DFT results

Au2RhBa5 (Pbam), neutral gold-site vacancy, 32-atom host supercell; GGA-PBEsol; density of states within about 0.4 eV of the Fermi level: 0.692 states/eV per atom
FeSi2 (P4/mmm), Cr substituting for Fe, 1 in 8; DFT-LDA; density of states within about 0.4 eV of the Fermi level: 0.363 states/eV per atom
CuCaO2 (P4/mmm), niobium-for-calcium substitution, 1-in-8 replacement; r²SCAN+rVV10; density of states within about 0.4 eV of the Fermi level: 0.192 states/eV per atom
AlB2-type YB2, cadmium-for-yttrium substitution, 1-in-8 replacement; SG4; density of states within about 0.4 eV of the Fermi level: 0.282 states/eV per atom
SnLaSe (I4/mmm), neutral tin self-interstitial, 30-atom host supercell; MVS; density of states within about 0.4 eV of the Fermi level: 0.211 states/eV per atom
GaHf2C (R3m), silicon-for-gallium substitution, 1-in-7 replacement; HSE; density of states within about 0.4 eV of the Fermi level: 0.263 states/eV per atom
Co4FeHf (F-43m), neutral iron on the hafnium site, 24-atom host supercell; r²SCAN+rVV10; density of states within about 0.4 eV of the Fermi level: 0.904 states/eV per atom; spin polarisation near the Fermi level: -60.73 %; net spin moment of the cell: 39.35 μB; largest spin moment on one atom: 3.116 μB
CuNiPd6 (P4/mmm), aluminum-for-nickel substitution, 1-in-4 replacement; r²SCAN; density of states within about 0.4 eV of the Fermi level: 1.028 states/eV per atom; spin polarisation near the Fermi level: -28.86 %; net spin moment of the cell: 7.099 μB; largest spin moment on one atom: 1.053 μB
AgSr2 (C2/m), barium-for-strontium substitution (3-fold site), 1-in-24 replacement; vdW-DF; density of states within about 0.4 eV of the Fermi level: 0.726 states/eV per atom
Fe4ZrP2 (P4_2/mnm), neutral phosphorus-site vacancy, 28-atom host supercell; r²SCAN; density of states within about 0.4 eV of the Fermi level: 0.577 states/eV per atom; spin polarisation near the Fermi level: -31.64 %; net spin moment of the cell: 37.86 μB; largest spin moment on one atom: 2.737 μB
Cu4RhTi (F-43m), hafnium-for-titanium substitution, 1-in-4 replacement; HSE; density of states within about 0.4 eV of the Fermi level: 0.514 states/eV per atom
In3Ga3S8 (Imm2), neutral S vacancy (site 4 of 4), 28-atom cell; DFT-LDA (remark: doubtful: the average over energy may be far from the value at the Fermi level itself, and can even change the other way); density of states within about 0.4 eV of the Fermi level: 0.215 states/eV per atom
PdNi4AlP (P4/mmm); r²SCAN; density of states within about 0.4 eV of the Fermi level: 0.277 states/eV per atom
Cu4AgTi (F-43m), gold-for-copper substitution, 1-in-16 replacement; r²SCAN+SOC; density of states within about 0.4 eV of the Fermi level: 0.594 states/eV per atom
Zr5SeO7 (R3m); GGA-PBEsol; density of states within about 0.4 eV of the Fermi level: 0.261 states/eV per atom; energy of mixing from Zr5O8 and Zr5Se8 in the R-3m structure: 65.52 meV/atom
WC-type NbN, molybdenum-for-niobium substitution, doped with 25% molybdenum; vdW-DF-cx; density of states within about 0.4 eV of the Fermi level: 0.275 states/eV per atom
Al2Ir2Mn2VTa (P-4m2), neutral iridium on the vanadium site, 32-atom host supercell; r²SCAN; density of states within about 0.4 eV of the Fermi level: 0.222 states/eV per atom
Cu3Zr (C2/m); HSE; density of states within about 0.4 eV of the Fermi level: 0.666 states/eV per atom
Co3FeSi4 (R3), neutral cobalt on the silicon site (next to 5 Co, 2 Fe and 6 Si), 32-atom host supercell; r²SCAN+rVV10; density of states within about 0.4 eV of the Fermi level: 0.403 states/eV per atom; spin polarisation near the Fermi level: -35.77 %; net spin moment of the cell: 11.62 μB; largest spin moment on one atom: 1.825 μB
RuCoCu2 (P4/mmm); HSE; density of states within about 0.4 eV of the Fermi level: 0.449 states/eV per atom; spin polarisation near the Fermi level: 3.36 %; largest spin moment on one atom: 2.265 μB
TaNbSi3C5 (P3m1); HSE; density of states within about 0.4 eV of the Fermi level: 0.241 states/eV per atom
Zr3MgN (Pm-3m), neutral magnesium-site vacancy, 35-atom host supercell; r²SCAN+rVV10+SOC; density of states within about 0.4 eV of the Fermi level: 0.571 states/eV per atom
MoNb4S10 (R3m), neutral niobium-site vacancy (site 3 of 4), 45-atom host supercell; rVV10; density of states within about 0.4 eV of the Fermi level: 0.503 states/eV per atom
Ca2AuGa (P4/mmm), neutral Au-on-Ca antisite, 32-atom cell; GGA-PBEsol; density of states within about 0.4 eV of the Fermi level: 0.519 states/eV per atom
AlCr2C (R-3m); DFT-LDA; density of states within about 0.4 eV of the Fermi level: 0.960 states/eV per atom; spin polarisation near the Fermi level: -8.42 %; largest spin moment on one atom: 0.529 μB
Sr2CaAl9 (R-3m), Y substituting for Sr, 1 in 8; GGA-PBEsol; density of states within about 0.4 eV of the Fermi level: 0.421 states/eV per atom
L10 CoNi (P4/mmm), neutral Co-on-Ni antisite, 32-atom cell; GGA-PBEsol; density of states within about 0.4 eV of the Fermi level: 1.149 states/eV per atom; spin polarisation near the Fermi level: -68.33 %; net spin moment of the cell: 38.22 μB; largest spin moment on one atom: 1.679 μB
Sn2Sc6N (Fm-3m), neutral tin self-interstitial, 36-atom host supercell; r²SCAN-L; density of states within about 0.4 eV of the Fermi level: 1.020 states/eV per atom
ScHf3Te8 (C2/m); r²SCAN-L; density of states within about 0.4 eV of the Fermi level: 0.290 states/eV per atom
BaMg5Al2 (Immm), Sr substituting for Ba, 25% Sr; SOGGA; density of states within about 0.4 eV of the Fermi level: 0.431 states/eV per atom
In2Pt3PdCa4 (P1); HSE; density of states within about 0.4 eV of the Fermi level: 0.302 states/eV per atom; energy of mixing from Ca2Pt2In and Ca2Pd2In in the C2/c structure: -1.395 meV/atom
CoNi5 (Amm2); GGA-PBEsol; density of states within about 0.4 eV of the Fermi level: 1.419 states/eV per atom; spin polarisation near the Fermi level: -72.51 %; largest spin moment on one atom: 1.798 μB